[r2SCAN+rVV10] wurtzite CoO(0001) with 5.7 bridging OH per nm² (a model of cobalt's native oxide), reaction aniline → NHPh* + H* (by N-H scission), 1.40 nm² cell (remark: this method missed its lab check on barriers; a lower path may exist): E_TS relative to the separated reactants = -0.53 eV
[r2SCAN+rVV10] porous carbon-doped oxide (SiCOH) with a methyl-to-silicon ratio of 2:3 (Si27C18O45H54 supercell), reaction Si-CH3 + H2O → Si-OH + CH4 of one molecule with one Si-CH3 bond, at one 1.84 Å bond picked as typical, with the attacked Si bonded to 3 O and 1 C, and the leaving C to 3 H and 1 Si at angles of 111°, 111° and 112° to the bond (remark: barely checked against measurements; the glass is a bond-switching model; probably about 0.2 eV too low, to judge by coupled cluster on molecules): E(TS) − E(free molecule) − E(empty glass) = 1.82 eV, activation energy relative to the molecule's lowest-energy state next to the bond = 2.08 eV
[RPBE//r2SCAN+rVV10] clean cobalt (0001) surface, reaction C4H9S* + H2O → BuSH + OH* at a full inhibitor layer of butanethiol (bound by BuSH → C4H9S* + ½ H2; 6.1 per nm²), 1.47 nm² cell (remark: r2SCAN+rVV10 missed its lab check on layers' densities and losses; a higher saddle may lie on the way): E_TS relative to the separated reactants = 2.04 eV, largest on-path barrier, referenced to a local minimum along the path = 0.77 eV
[r2SCAN+rVV10] pristine C54-TiSi2(001), reaction Hf(NMe2)4 → C8H23HfN4* + H* (by C-H scission; Hf(NMe2)4 = tetrakis(dimethylamido)hafnium) at a full inhibitor layer of acetic acid (bound by AcOH → C2H3O2* + H*; 3.2 per nm²), less one molecule per cell,, 1.57 nm² cell (remark: not checked against measurements; the slab has a lower form): E_TS relative to the separated reactants = -0.62 eV, reaction barrier from the adsorbed state = 1.07 eV, increase in TS energy caused by the inhibitor, relative to the uninhibited surface, each at its best site = 1.84 eV, reaction energy with the products still adsorbed, referenced to the separated reactants = -0.79 eV
[rev-vdW-DF2 on r2SCAN+rVV10 geometries] amorphous carbon-doped silicon oxide (SiCOH) with a methyl/Si molar ratio of unity (represented by Si22C22O33H66), reaction Si-CH3 + NH3 → Si-NH2 + CH4 of one molecule with one Si-CH3 bond, at one 1.84 Å bond picked for a low transition state, with the attacked Si bonded to 3 O and 1 C, and the leaving C to 3 H and 1 Si at angles of 110°, 111° and 113° to the bond (remark: barely checked against measurements; the glass is a bond-switching model; probably about 0.2 eV too low, to judge by coupled cluster on molecules): E(TS) − E(free molecule) − E(empty glass) = 1.94 eV, activation energy relative to the molecule's lowest-energy state next to the bond = 2.02 eV
[optB88-vdW//r2SCAN+rVV10] non-crystalline Si3N4 with 4.3 surface NH2 and 4.3 surface NH per square nanometer, reaction Ru(PhEt)(Et-chd) → Ru(PhEt)* + Et-chd (Ru(PhEt)(Et-chd) = (1-ethyl-1,4-cyclohexadiene)(ethylbenzene)ruthenium) at a full inhibitor layer of acetic acid (bound by AcOH + NH2* → C2H3O2* + NH3; 4.3 per nm²), less one molecule per cell,, 1.16 nm² cell (remark: not checked against measurements; from a constrained structure, not a true saddle; its edge-sharing tetrahedra may be unusually reactive; one patch of a glass that a learned potential made; the slab has a lower form): E_TS relative to the separated reactants = 0.70 eV, increase in TS energy caused by the inhibitor, relative to the uninhibited surface, each at its best site = -0.25 eV
[r2SCAN+rVV10] clean molybdenum (110) surface, reaction [C6H5N]H* + Mo(NtBu)2(NMe2)2 → [C6H5N]Mo(NtBu)2(NMe2)* + HNMe2 (Mo(NtBu)2(NMe2)2 = bis(tert-butylimido)bis(dimethylamido)molybdenum) at a full inhibitor layer of aniline (bound by aniline → C6H6N* + ½ H2; 2.6 per nm²), 1.54 nm² cell (remark: not checked against measurements; from a constrained structure, not a true saddle): E_TS relative to the separated reactants = 0.69 eV, reaction barrier from the adsorbed state = 1.64 eV
[rev-vdW-DF2//r2SCAN+rVV10] bare Cu(111), reaction Ru(dmbd)(CO)3 → Ru(CO)3* + dmbd* (Ru(dmbd)(CO)3 = tricarbonyl(2,3-dimethylbutadiene)ruthenium) at a full inhibitor layer of butylphosphonic acid (bound by BuPO3H2 → PC4H10O3* + ½ H2; 5.4 per nm²), less one molecule per cell,, 1.48 nm² cell (remark: not checked against measurements; a surface atom is drawn up, over an unknown barrier; from a constrained structure, not a true saddle; the inhibitors move aside, over an unknown barrier; the reference layer relaxed to a lower form): E_TS relative to the separated reactants = 3.26 eV, reaction barrier from the adsorbed state = 3.63 eV
[r2SCAN+rVV10] amorphous Al2O3 film surface with an areal OH density of 7.2/nm², reaction [C2H5O]* + Mo(NtBu)2(NMe2)2 → NMe2* + [C2H5O]Mo(NtBu)2(NMe2) (Mo(NtBu)2(NMe2)2 = bis(tert-butylimido)bis(dimethylamido)molybdenum) at a full inhibitor layer of ethanol (bound by EtOH + OH* → C2H5O* + H2O; 5.4 per nm²), less one molecule per cell,, 1.11 nm² cell (remark: not checked against measurements; from a constrained structure, not a true saddle; one patch of a glass that a learned potential made; the constraint may raise the top; the slab has a lower form): E_TS relative to the separated reactants = 0.79 eV
[rev-vdW-DF2//r2SCAN+rVV10] amorphous TiO2 film surface with an areal OH density of 4.1/nm², reaction O-H* + MoCl5 → O-MoCl4* + HCl at a full inhibitor layer of butanethiol (bound by BuSH + OH* → C4H9S* + H2O; 2.7 per nm²), less one molecule per cell,, 1.46 nm² cell (remark: not checked against measurements; from a constrained structure, not a true saddle; one patch of a glass that a learned potential made; the true top may be higher): E_TS relative to the separated reactants = -0.26 eV, reaction barrier from the adsorbed state = 1.38 eV, increase in TS energy caused by the inhibitor, relative to the uninhibited surface, each at its best site = 0.45 eV
[optB88-vdW//r2SCAN+rVV10] amorphous HfO2 film surface with an areal OH density of 6.7/nm², reaction MoCl5 → MoCl4* + Cl* at a full inhibitor layer of 3-hexyne (bound by hexyne + H* → C6H11*; 2.5 per nm²), 1.19 nm² cell (remark: not checked against measurements; an unconfirmed saddle; includes a rearrangement of the surface; one patch of a glass that a learned potential made): E_TS relative to the separated reactants = -0.01 eV, increase in TS energy caused by the inhibitor, relative to the uninhibited surface, each at its best site = 2.36 eV
[r2SCAN+rVV10] amorphous SiO2 film surface with an areal OH density of 4.1/nm², reaction O-H* + HfCp(NMe2)3 → O-Hf(C5H5)(NMe2)2* + HNMe2 (HfCp(NMe2)3 = (cyclopentadienyl)tris(dimethylamido)hafnium) at a full inhibitor layer of butanoic acid (bound by nPrCOOH + OH* → C4H7O2* + H2O; 3.4 per nm²), less one molecule per cell,, 1.45 nm² cell (remark: not checked against measurements; from a constrained structure, not a true saddle; one patch of a glass that a learned potential made; the slab has a lower form): E_TS relative to the separated reactants = -1.44 eV, increase in TS energy caused by the inhibitor, relative to the uninhibited surface, each at its best site = 0.15 eV
[rev-vdW-DF2//r2SCAN+rVV10] bare Ru(0001), reaction [C5H9O2]* + Hf(NMe2)4 → NMe2* + [C5H9O2]Hf(NMe2)3* (Hf(NMe2)4 = tetrakis(dimethylamido)hafnium) at a full inhibitor layer of pivalic acid (bound by tBuCOOH → C5H9O2* + ½ H2; 3.8 per nm²), less one molecule per cell,, 1.57 nm² cell (remark: not checked against measurements): E_TS relative to the separated reactants = 1.32 eV, reaction barrier from the adsorbed state = 2.15 eV
[optB88-vdW//r2SCAN+rVV10] native copper oxide modeled as Cu2O(100) with 5.6 bridging OH nm⁻², reaction HfCl4 → HfCl3* + Cl* at a full inhibitor layer of aniline (bound by aniline + OH* → C6H6N* + H2O; 4.2 per nm²), less one molecule per cell,, 1.43 nm² cell (remark: not checked against measurements; a lower path may exist; the top may be a constrained point on the way into the layer): E_TS relative to the separated reactants = -0.63 eV, increase in TS energy caused by the inhibitor, relative to the uninhibited surface, each at its best site = 0.35 eV
[rev-vdW-DF2//r2SCAN+rVV10] clean TiN(100), reaction [C5H4N]* + Hf(NMe2)4 → NMe2* + [C5H4N]Hf(NMe2)3* (Hf(NMe2)4 = tetrakis(dimethylamido)hafnium) at a full inhibitor layer of pyridine (bound by pyridine → C5H4N* + ½ H2; 4.5 per nm²), less one molecule per cell,, 1.78 nm² cell (remark: not checked against measurements; from a constrained structure, not a true saddle): E_TS relative to the separated reactants = 2.92 eV
[optB88-vdW//r2SCAN+rVV10] m-ZrO2(-111) hydroxylated with 4.5 bridging OH nm⁻², reaction O-H* + MoOF4 → O-MoOF3* + HF, 1.33 nm² cell (remark: r2SCAN+rVV10 missed its lab check on barriers; a lower path may exist): E_TS relative to the separated reactants = -1.94 eV
[PBE0-D3(BJ) on r2SCAN+rVV10 geometries] amorphous fluorinated silicon oxide (SiOF) with 7 at.% fluorine (simulation cell Si36F8O68), reaction Si-F + HF → Si-F + HF of one molecule with one Si-F bond, at one 1.58 Å bond picked for a low transition state, with the attacked Si bonded to F at 1.58, O at 1.60, O at 1.61 and O at 1.61 Å, and the leaving F to Si at 1.58 Å, the 2nd of 2 such (remark: barely checked against measurements; the glass is a bond-switching model; probably about 0.2 eV too low, to judge by coupled cluster on molecules): E(TS) − E(free molecule) − E(empty glass) = 1.23 eV, activation energy relative to the molecule's lowest-energy state next to the bond = 1.58 eV
[optB88-vdW//r2SCAN+rVV10] amorphous MoO3 with 4.1 × 10¹⁴ OH/cm² (model of Mo native oxide), reaction O-H* + MoO2Cl2 → O-MoO2Cl* + HCl at a full inhibitor layer of 3-hexyne (bound by hexyne + H* → C6H11*; 2.7 per nm²), 1.46 nm² cell (remark: not checked against measurements; from a constrained structure, not a true saddle; one patch of a glass that a learned potential made; the products lie above the transition state): E_TS relative to the separated reactants = 0.03 eV, increase in TS energy caused by the inhibitor, relative to the uninhibited surface, each at its best site = 0.03 eV
[PBE0-D3(BJ) on r2SCAN+rVV10 geometries] hydrogenated amorphous silicon carbon nitride (SiCN:H) with 39 at.% H (model composition Si36N22C28H54), reaction Si-C + CH3OH → Si-OCH3 + H-C of one molecule with one Si-C bond, at one 1.89 Å bond picked as typical, with the attacked Si bonded to 3 N and 1 C, and the leaving C to 2 H and 2 Si at angles of 107°, 110° and 115° to the bond (remark: barely checked against measurements; the glass is a bond-switching model; probably about 0.2 eV too low, to judge by coupled cluster on molecules): E(TS) − E(free molecule) − E(empty glass) = 2.66 eV, activation energy relative to the molecule's lowest-energy state next to the bond = 3.23 eV
[r2SCAN on r2SCAN+rVV10 geometries] amorphous HfSiO4, reaction Si-O + H2O → Si-OH + H-O of one molecule with one Si-O bond, at one 1.61 Å bond picked as typical, with the attacked Si bonded to 4 O, and the leaving O to 1 Si and 2 Hf at angles of 96° and 159° to the bond (remark: barely checked against measurements; a learned potential made the glass; other bonds change too; probably about 0.2 eV too low, to judge by coupled cluster on molecules; the search is unsure in glasses with a metal; the attacked bond doesn't fully break): E(TS) − E(free molecule) − E(empty glass) = 1.39 eV
[r2SCAN+rVV10] borophosphosilicate glass with a 3:2:14 molar ratio of boron to phosphorus to silicon (model composition Si28B6P4O75), reaction Si-O + H2 → Si-H + H-O of one molecule with one Si-O bond, at one 1.62 Å bond picked as typical, with the attacked Si bonded to 4 O, and the leaving O to 2 Si at an angle of 136° to the bond (remark: barely checked against measurements; the glass is a bond-switching model; probably about 0.2 eV too low, to judge by coupled cluster on molecules): E(TS) − E(free molecule) − E(empty glass) = 2.53 eV, activation energy relative to the molecule's lowest-energy state next to the bond = 2.35 eV
[r2SCAN on r2SCAN+rVV10 geometries] hydrogen-free a-SiOC containing 9 at.% carbon (Si42C10O64 cell), reaction Si-O + H2 → Si-H + H-O of one molecule with one Si-O bond, at one 1.7 Å bond picked for a low transition state, with the attacked Si bonded to 3 O and 1 C, and the leaving O to 2 Si at an angle of 125° to the bond (remark: barely checked against measurements; the glass is a bond-switching model; probably about 0.2 eV too low, to judge by coupled cluster on molecules): E(TS) − E(free molecule) − E(empty glass) = 1.56 eV, activation energy relative to the molecule's lowest-energy state next to the bond = 1.60 eV
[PBE0-D3(BJ) on r2SCAN+rVV10 geometries] amorphous SiO2 containing one OH for every six silicon atoms (simulated as Si36O75H6), reaction Si-O + H2 → Si-H + H-O of one molecule with one Si-O bond, at one 1.64 Å bond picked for a low transition state, with the attacked Si bonded to 4 O, and the leaving O to 2 Si at an angle of 120° to the bond (remark: barely checked against measurements; the glass is a bond-switching model; probably about 0.2 eV too low, to judge by coupled cluster on molecules): E(TS) − E(free molecule) − E(empty glass) = 2.10 eV, activation energy relative to the molecule's lowest-energy state next to the bond = 2.24 eV
[r2SCAN+rVV10] clean tungsten (110) surface, reaction Hf(NMe2)4 → Hf(NMe2)3* + NMe2* (Hf(NMe2)4 = tetrakis(dimethylamido)hafnium) at a full inhibitor layer of butanethiol (bound by BuSH → C4H9* + S* + ½ H2; 2.7 per nm²), less one molecule per cell,, 1.48 nm² cell (remark: not checked against measurements): E_TS relative to the separated reactants = -0.64 eV, reaction barrier from the adsorbed state = 0.52 eV, increase in TS energy caused by the inhibitor, relative to the uninhibited surface, each at its best site = 2.94 eV, reaction energy with the products still adsorbed, referenced to the separated reactants = -1.50 eV
[rev-vdW-DF2//r2SCAN+rVV10] amorphous InGaZnO4 film surface with an areal OH density of 6.9/nm², reaction O-[C3H9Si]* + HfCl4 → O-HfCl3* + [C3H9Si]Cl at a full inhibitor layer of (dimethylamino)trimethylsilane (bound by SiMe3(NMe2) + H* → SiC3H9* + C2H7N; 3.4 per nm²), less one molecule per cell,, 1.16 nm² cell (remark: not checked against measurements; one patch of a glass that a learned potential made; the slab has a lower form): E_TS relative to the separated reactants = 0.70 eV, reaction barrier from the adsorbed state = 1.14 eV, reaction energy with the products still adsorbed, referenced to the separated reactants = -0.76 eV